We ran BEEF-vdW, on RPBE's structures on the (2 0 -1) Hf2Sb2H surface (C2/m) and found that its adsorption energy ΔE_O calculated with the BEEF-vdW functional is -1.66 eV. When CaBaTe4 (I422) is calculated with r2SCAN+rVV10, the D_calc is 5.42 g/cm³, the decomposition energy (negative if stable) is 77 meV/atom and the atomization energy per atom is 3.70 eV/atom. When silicon(IV) selenide (SiSe2) (Fdd2) is calculated with r2SCAN+rVV10, the magnetic moment is 0.00 Bohr magnetons per atom. When neutral V(O) in orthorhombic lanthanum iron oxide (Pnma) (O-rich) is calculated with r2SCAN, the E_form is 4.92 eV. We ran r2SCAN on SnPd2K (R-3m) and found that its average volume per atom is 26.8 Å3/atom. We ran r2SCAN on the (3 1 1) G-phase Co16Sc6Si7 surface and found that its surface energy per unit area is 2.29 J m-2. We ran r2SCAN+rVV10 on CoSc2 (I4/mcm) (remark: with most of the surface rearranged) and found that its elongation of the equilibrium morphology is 1.3, its flatness of the Wulff construction is 1, its weighted surface energy of the Wulff shape is 1.35 J m-2 and its nanoparticle formation energy (size 5 nm) is 0.075 eV/atom. When Mn4Y8Ba5O21 (I4/m) (gap: HSE06, wavelength: 589, thickness: 500) is calculated with r2SCAN+U with independent particles and HSE06's gap, at long wavelengths, the long-wavelength refractive index (IPA) is 2.00 and the Δn(ω→0) in the IPA is 0.025.